First-principles data

Formula & Symmetry & Case & Functional & Remark & Result \\
\hline
O-vacancy–2H complex near the interface of a Si$_{4}$O$_{5}$N$_{2}$ overlayer on Si(001) & - & 4.7 Å from interface 1 on the amorphous Si$_{4}$O$_{5}$N$_{2}$ side & DFT (r2SCAN) & one site in one model; shallow levels aren't counted; its depth differs with its charge & stable charge q for E$_{V}$ ≤ E$_{F}$ ≤ E$_{C}$ of Si 0.00 e \\
palladium (Pd) & Fm$\bar{3}$m & bound vacancy–iodine pair, equilibrium vacancies, 1 bar I2, compound formation excluded & r2SCAN+rVV10 on rescaled r2SCAN geometries & not checked against measurements; run without spin, though r2SCAN would give the crystal moments & common logarithm of the equilibrium I-to-host atom ratio in solid solution at 100 °C -8.7; common logarithm of the equilibrium I-to-host atom ratio in solid solution at 400 °C -6.7; common logarithm of the equilibrium I-to-host atom ratio in solid solution at 800 °C -5.7 \\
amorphous SiO$_{2}$ with an areal OH density of 4.1 groups/nm² & - & reaction O-H* + O-VCl3* → (O)2VCl2* + HCl (later ligand exchange; following O-H* + VCl4 → O-VCl3* + HCl; the grafted V is bonded to one O and one OH of the surface), 1.45 nm² surface cell & RPBE//r2SCAN+rVV10 & r2SCAN+rVV10 missed its lab check on barriers; one patch of a glass that a learned potential made & energy barrier 0.81 eV; reverse barrier height with respect to the products in their adsorbed state 0.52 eV \\
RuSi & Pm-3m & Ta migration by the interstitial mechanism & RPBE on r2SCAN geometries & not checked against measurements; a lower path may be missing & 3D migration barrier 2.47 eV; solution energy at the highest saddle point, relative to bulk Ta 8.84 eV; direct interstitial hopping barrier (no intermediate substitutional configuration) 1.10 eV \\
F-modified hydroxylated m-HfO$_{2}$($\bar{1}$11) (2.3 terminal + 2.3 bridging OH/nm², 4.6 OH/nm² replaced by F) & - & recoil ejection of HfF from the surface, Hf at z$_{top}$ − 1.19 Å (z$_{top}$ = highest atom), HfF kicked as one unit along the outward normal with its shared ligands, bonded to the surface via 5 Hf-O, 1 Hf-F and 1 F-Hf, A = 1.31 nm², T = 0 K, 19.54 eV recoil, single trajectory, fragment = kicked atoms + ligands that went with them − any that came off & r2SCAN molecular dynamics & may be off, as the trajectory didn't conserve energy well & kinetic energy of the leaving fragment in the normal direction, t = 147.75 fs 1.04 eV; kinetic energy of the leaving fragment in the normal direction, t = 201.37 fs 0.84 eV; kinetic energy of the leaving fragment in the normal direction, t = 270 fs 0.41 eV \\
alpha-aluminium oxide & R$\bar{3}$c & vanadium substituting for Al, charge +1, spin 1/2, about C1 symmetry, nucleus: Al with 6 O at 1.85 to 1.96 Å, 3.28 Å from the atom with the most spin & hybrid DFT (HSE06) & the isotropic part lacks core polarization & ²⁷Al Fermi contact coupling A$_{iso}$ 9.89 MHz; b(²⁷Al) = (A$_{∥}$ − A$_{iso}$)/2 1.15 MHz \\
IM2 in H2O-driven scission of the Si–N bond of the SiCN model cluster SiF$_{3}$–NHSi(CH$_{3}$)$_{3}$ in water & - & 3 further explicit waters, in pure water, associative path; at this point: adduct & B3LYP-D4/C-PCM & - & interatomic distance r(Si-N) for the bond to the departing group 1.754 Å; new Si–O bond length 1.684 Å; ∠(new ligand–central atom–leaving group) 122 ° \\
wurtzite gallium(III) nitride & - & point defect $\mathrm{W_{Ga}}$, q = +1, spin state 2S = 2 & r2SCAN + T-matrix & not checked against measurements; the defect's scattering is probably a little low; a charged defect's resonance can depend on the cell's size; leaves out scattering by the defect's spin or reorientation & lowest resonance frequency of phonon scattering from scattering phase shifts, sharp and broad resonances alike 2.5 THz \\